Task: estimate the TASK result for a near-interface Si vacancy at SiO2 on Si(001) (model 3) (Δz = 3.3 Å into Si from interface 2, site with coordination 4 (all Si)) (remark: one site in one model; shallow levels aren't counted; the defect moves or rebonds away from this site; a nearby site is lower; a lower state of another sort isn't counted).
Answer: stable charge with the Fermi level at the VBM of Si 1 e and stable charge with the Fermi level at the CBM of Si -2 e

Task: estimate the LAK on r2SCAN geometries result for an O atom (bonded to 1 In and 2 Ga; 3.10 Å from the defect) at an O vacancy (charge 0; the missing O was bonded to 2 Ga and 1 Zn; nearest metals Zn at 1.6 Å, Ga at 1.8 Å, Ga at 1.8 Å, Zn at 3.2 Å and In at 3.4 Å) in melt-quenched amorphous InGaZnO4 (quench rate 270 K/ps) (remark: such values missed their lab check; a learned potential made the glass).
Answer: quadrupole coupling C_Q of ¹⁷O 5.40 MHz

Q: What does r2SCAN+rVV10//rev-vdW-DF2 give for atomic oxygen on the (10-15) surface of ruthenium precovered with 1.8 ethylcyclopentadienyl groups per square nanometer (lateral cell area: 1.69 nm²) (remark: the same calculation in rev-vdW-DF2 missed its lab check on clean surfaces)?
A: The formation energy (against H2O(g) and H2(g)) is -1.03 eV.

Q: What does r2SCAN+rVV10 give for the reaction OH(surface) + HBr(g) → Br(surface) + H2O(g) on bromine-modified amorphous HfO2 in which 0.8 out of 6.7 OH per nm² have been substituted by Br (A = 1.20 nm² per surface cell) (remark: not checked against measurements; one patch of a glass that a learned potential made)?
A: The mean reaction energy (from zero up to this coverage) is -0.73 eV.

Q: What does RPBE//rev-vdW-DF2 give for the reaction Rh(Cp)* → Rh(cyclo[CCHCHCHCH])* + H* on Al/Rh-terminated RhAl(110)?
A: The activation barrier from the adsorbed reactant is 1.65 eV.

Q: What does r2SCAN+rVV10 give for the etch step (*GeH)(*Si)2SiH + H2O(g) → (*Si)2SiH(OH) + *GeH2 (H2O breaking the Si-Ge dimer bond) on (100) surface of Si0.5Ge0.5 in the 2×1 reconstruction with one H at each end of every dimer (Si site with initial bond lengths Si–H 1.49 Å, Si–Si 2.35 and 2.36 Å, Si–Ge 2.46 Å, cleavage of the 2.46 Å bond, 1.22 nm² surface cell) (remark: one random arrangement of the alloy; so low a frequency is only rough)?
A: The lower bound on the transition state's imaginary frequency is 182 cm-1.

Task: estimate the r2SCAN-D4//ωB97X-D3(BJ) result for the reactant complex (RC) of the protolysis Ga(CH3)3(g) + HCOOH(g) → Ga(HCOO)(CH3)2(g) + CH4(g) (total electron spin 0) (remark: not checked against measurements).
Answer: enthalpy at 298 K relative to the separated reactants -55.0 kJ/mol

Task: estimate the r2SCAN+rVV10 result for the reaction O-[C3H9Si]* + Hf(OiPr)4 → O-Hf(OiPr)3* + [C3H9Si]OiPr (Hf(OiPr)4 = tetraisopropoxohafnium) at a full inhibitor layer of (dimethylamino)trimethylsilane (bound by SiMe3(NMe2) + H* → SiC3H9* + C2H7N; 2.8 per nm²) on amorphous SiO2 with 4.1 OH/nm² (slab cell with a surface area of 1.45 nm²) (remark: not checked against measurements; one patch of a glass that a learned potential made; the slab has a lower form).
Answer: reaction energy (from the separated reactants to the adsorbed products) -0.68 eV

Q: What does r2SCAN+rVV10 give for the etch step (*C)3Si(OH) + H2O(g) → (*C)2Si(OH)2 + *CH (H2O breaking the Si-C back bond) on 4H-SiC(0001) with a monolayer of OH (one on each top-layer Si) (0.98 nm² slab model) (remark: on the hexagonally stacked one of this polytype's two terraces)?
A: The zero-point correction to the adsorption energy before reaction is 0.1 eV and the zero-point correction to the reaction energy (from the separated reactants to the product) is 0.11 eV.

Q: What does B2GP-PLYP-D3(BJ)//ωB97X-D3(BJ) give for vapor-phase MnH(CO) splitting into neutral MnH and CO fragments (remark: not checked against measurements; spin-contaminated; a ground state's spin is unsure)?
A: The bond dissociation energy at 0 K is 0.44 eV.

Q: What does LDA give for monoclinic HfO2, space group P21/c, doped with nickel (9.38% of cation sites) and containing 4.69% compensating oxygen vacancies (stress-free, Hf29Ni3O61 SQS supercell, one configuration) (remark: not checked against measurements)?
A: The shortest edge of the pseudocubic cell is 5.059 Å, the middle edge of the pseudocubic cell is 5.094 Å and the longest edge of the pseudocubic cell is 5.229 Å.

Q: What does r²SCAN give for an O atom (of a hydroxyl; neighbours Zn at 2.05 Å (which has 4 O), In at 2.37 Å (5 O), In at 2.41 Å (6 O); H at 0.970 Å; 0.97 Å from the defect) at interstitial H (charge -1; as a hydroxyl; nearest metals Zn at 2.4 Å, Zn at 2.5 Å, In at 2.6 Å, In at 2.6 Å and In at 3.1 Å) in amorphous indium gallium zinc oxide with an atomic ratio of In:Ga:Zn = 5:1:6 (remark: not checked against measurements; a learned potential made the glass; it may ionize in a larger cell; metals trap two of the electrons, and in HSE06 such forms are almost never as stable as charge +1; includes a lasting rearrangement of the glass; without the cell's charged background, about 0.2 eV higher per unit of positive charge; with the core hole its sign may differ)?
A: The initial-state O 1s binding-energy shift (relative to its element's mean in the defect-free film) is 0.48 eV and the initial-state O 1s binding-energy shift (relative to the same atom without the defect) is 0.63 eV.

Task: estimate the r2SCAN+rVV10 result for perovskite SrTiO3 with 2 Nb substituting for Ti and 1 Sr vacancy per 4 formula units (minimum-energy configuration among those sampled, fully optimized, C2 symmetry, a ≤ b ≤ c in pseudocubic notation) (remark: this method missed its lab check; the cell is polar, so this may be a frozen ferroelectric's response; omits the quantum motion that keeps real SrTiO3 non-polar).
Answer: soft-mode frequency along a 32 cm-1, soft-mode frequency along b 132 cm-1, soft-mode frequency along c 62 cm-1, soft-mode share of the ionic permittivity along a 0.28, soft-mode share of the ionic permittivity along b 0.21 and soft-mode share of the ionic permittivity along c 0.13

Task: estimate the r2SCAN molecular dynamics result for one impact of a neutral 14.3 eV Xe atom on bare Pt(111) (incident at 45° from the normal, on a line that passes 0.88 Å from Pt at the top and 1.29 Å from Pt at the top, slab at 0 K, depths below the host's highest atom, negative above it) (remark: one trajectory, not a mean).
Answer: depth of the projectile (at 1.3 fs) -4.23 Å, depth of the projectile (at 16.5 fs) -3.73 Å, depth of the projectile (at 30.6 fs) -3.27 Å, depth of the projectile (at 44.8 fs) -2.81 Å, depth of the projectile (at 59.1 fs) -2.35 Å and depth of the projectile (at 73.9 fs) -1.92 Å

Q: What does HSE06 + transition-state theory with r2SCAN prefactors give for H at an interstitial site in amorphous In-Zn oxide (In:Zn = 1:5 at. ratio) (averaged across sites) (remark: a learned potential made the glass; not checked against measurements)?
A: The log10 of the lowest-barrier hop's rate per second (charge +1, the proton moves to another O, at 100 °C) is 5.2, the log10 of the lowest-barrier hop's rate per second (charge +1, the proton moves to another O, at 250 °C) is 7.5 and the log10 of the lowest-barrier hop's rate per second (charge +1, the proton moves to another O, at 400 °C) is 8.8.

Task: estimate the r2SCAN+rVV10 result for a substrate-free ZrO2 film with a thickness of 6 cation layers, cut parallel to the (010) plane of the polar Pca21 crystal (polar along c, each face carrying 2 HCl per 27 Å² surface cell) (remark: not checked against measurements).
Answer: effective coordination number in cation layer 1 (counted from the surface, mean of both faces) 6.7, effective coordination number in cation layer 2 (counted from the surface, mean of both faces) 6.8 and effective coordination number in cation layer 3 (counted from the surface, mean of both faces) 6.8

Q: What does transition-state theory on HSE06-D3(BJ)//r2SCAN+rVV10 give for the reaction N-H* + HfCp2Me2 → N-Hf(C5H5)2Me* + CH4 (HfCp2Me2 = bis(cyclopentadienyl)dimethylhafnium) on AlN(0001) with a mixed 3:1 NH2:NH3 termination, one group on every top Al atom (at a gas pressure of 10 Pa, in a 1.00 nm² simulation cell) (remark: r2SCAN+rVV10 missed its lab check on sticking probabilities; a higher saddle may lie on the way; an approximate top, which may be no true saddle; the polar slab has an unscreened field; the saddle may be that of another motion; with estimated vibrations)?
A: The Arrhenius activation energy of the reaction from the adsorbed state (250 °C) is 2.33 eV, the log10 of the rate constant of the reaction from the adsorbed state in s⁻¹ (250 °C) is -10.5, the log10 of the reverse rate constant in s⁻¹ (250 °C) is -8.0 and the log10 of the reaction probability per collision (250 °C) is -21.6.

Q: What does ωB97M-V/C-PCM//B3LYP-D4 with no outer waters give for the ligand exchange reaction [Ru(H2O)6]²⁺ + C3H4N2 → [Ru(C3H4N2)(H2O)5]²⁺ + H2O in water (ligand, in any protonation state: pyrazole) (remark: the same calculation in ωB97M-V/SMD missed its lab check)?
A: The log10 of the binding constant at 25 °C is 8.2.

Task: estimate the HSE result for monoclinic (P21/c) ZrO2 with Ca on 6.25% of the cation sites and compensating vacancies on 3.12% of the O sites (stress-free, one quasi-random Zr30Ca2O62 cell).
Answer: mean static permittivity (at fixed strain) 19.1, lowest principal static permittivity (at fixed strain) 16.6, middle principal static permittivity (at fixed strain) 19.8 and highest principal static permittivity (at fixed strain) 21.0

Q: What does r2SCAN-D4//PBE0-D3(BJ) give for the gas-phase reaction AlMe3(SMe2) → AlMe3 + Me2S (remark: this method missed its lab check)?
A: The bond dissociation enthalpy at 298 K is 75.5 kJ/mol.

Task: estimate the harmonic transition-state theory on RPBE//rev-vdW-DF2 result for CCHCHCHCHCO* dissociation into CHCHCHCHC* and CO* on Rh(111).
Answer: log10 of the forward rate constant in s⁻¹ (200 °C) 7.7, log10 of the forward rate constant in s⁻¹ (300 °C) 8.8, log10 of the forward rate constant in s⁻¹ (400 °C) 9.6 and log10 of the backward rate constant in s⁻¹ (300 °C, per site at unit coverages) 0.0

Q: What does r2SCAN+rVV10 give for La_{B} in hexagonal boron nitride (remark: this charge state isn't settled)?
A: The Bader charge of the La atom (defect charge +2) is 2.02 e and the Bader charge of the La atom (defect charge -2) is 1.50 e.

Q: What does r2SCAN + harmonic transition-state theory give for an O vacancy near the interface of amorphous Al2O3 on ZnO(11-20) (3.8 Å into the ZnO from interface 1, total charge +1, reaction: H in the O vacancy → the vacancy + H on a nearby anion) (remark: one path at one site in one model; the products have a lower arrangement; only H's modes are counted; no tunnelling; not checked against measurements)?
A: The kinetic isotope effect on the reverse rate, hydrogen over deuterium (at 125 °C) is 5.1 and the kinetic isotope effect on the reverse rate, hydrogen over deuterium (at 400 °C) is 2.7.

Q: What does scalar-relativistic CCSD(T) give for a free pair of neutral hydrogen and rhodium atoms (lowest-energy state found, with respect to the isolated atoms) (remark: not checked against measurements)?
A: The interaction energy (0.6 Å apart) is 56.69 eV, the interaction energy (0.7 Å apart) is 30.75 eV, the interaction energy (0.8 Å apart) is 16.44 eV, the interaction energy (0.9 Å apart) is 8.199 eV, the interaction energy (1 Å apart) is 3.304 eV and the interaction energy (1.1 Å apart) is 0.373 eV.

Task: estimate the r²SCAN result for monoclinic (P21/c) ZrO2 with Zn on 3.12% of the cation sites and Mo on 3.12% of the cation sites (stress-free, one quasi-random Zr30ZnMoO64 cell) (remark: not checked against measurements).
Answer: mean optical permittivity 4.96

Task: estimate the r2SCAN+rVV10 result for an inhibitor layer of diethyl sulfide (bound by Et2S → C2H5S* + C2H5*) on bare TiN(100) slab (slab cell with a surface area of 1.78 nm²) (remark: this method missed its lab check on layers' densities and losses).
Answer: saturation coverage (until sites run out or further molecules gain over 0.5 eV less than the first) 2.2 molecules per nm²

Q: What does harmonic transition-state theory on rev-vdW-DF2 give for the reaction SiH2Cl2* → SiH2Cl* + Cl* on Ni(111) (remark: this method missed its lab check on barriers; it probably has a faster way to split; only an estimate, as no saddle converged; a reactant or product has no intact minimum)?
A: The log10 of the backward rate constant in s⁻¹ (300 °C, per site at unit coverages) is -5.1.

Task: estimate the transition-state theory on r2SCAN+rVV10 result for the reaction Cl* + aniline → NHPh* + HCl on Si(100) (2×1) reconstructed surface with every dimer atom capped by one Cl (at a gas pressure of 10 Pa, in a 1.18 nm² simulation cell) (remark: this method missed its lab check on sticking probabilities; the saddle may be that of another motion).
Answer: Arrhenius activation energy of the reaction from the adsorbed state (250 °C) 0.76 eV, log10 of the prefactor of the reaction from the adsorbed state in s⁻¹ (250 °C) 11.0, log10 of the rate constant of the reaction from the adsorbed state in s⁻¹ (250 °C) 3.7, log10 of the reverse rate constant in s⁻¹ (250 °C) 6.8 and log10 of the reaction probability per collision (250 °C) -9.9

Task: estimate the rev-vdW-DF2 result for the band of the antisymmetric C-H stretch of CH3 bonded to N (the lower in wavenumber of 2 such; 2 modes per cell) at the reacting site after the step N-H* + Hf(NEtMe)4 → N-Hf(NEtMe)3* + HNEtMe on NH2/NH-terminated β-Si3N4(0001) (6.0 NH2 nm⁻², 6.0 NH nm⁻²) (A_cell = 1.5 nm²) (remark: the product may have lower forms).
Answer: mean length of the stretching bonds 1.111 Å

Task: estimate the ωB97X-D3(BJ) result for gaseous GaMe2(SiMe3)⁺ (doublet, cation of: dimethyl(trimethylsilyl)gallium).
Answer: Ga-C distance (center to ligand) 1.938 Å, Ga-Si distance 2.655 Å, C-Ga-C angle 148 degrees and C-Ga-Si angle 106 degrees

Task: estimate the PBE0-D3(BJ)/SMD//B3LYP-D4 result for the reaction of liquid water with GeH2(SiH3)-H (a cluster model of SiGe) that breaks the Ge-H bond (3 additional explicit water molecules, pure water, direct pathway without an adduct) (remark: this method missed its lab check; the change with temperature is unreliable; ωB97M-V's barriers for Ge and SiGe are far above those from measured etch rates).
Answer: log10 of the Eyring rate per bond in s⁻¹ (80 °C, in pure water) -14.7 and log10 of the Eyring rate per bond in s⁻¹ (160 °C, in pure water) -11.1

Q: What does GGA-PBEsol give for the step along [011] on the (100) surface of Ir (Fm-3m) (unreconstructed, one layer high, from the vicinal (11 -1 1) surface with terraces 14.9 Å wide)?
A: The lowering of the step energy by relaxation (per period) is 93 meV, the number of missing neighbours per period (within 3.25 Å, beyond the terraces') is 1, the step period is 2.71 Å and the step height is 1.92 Å.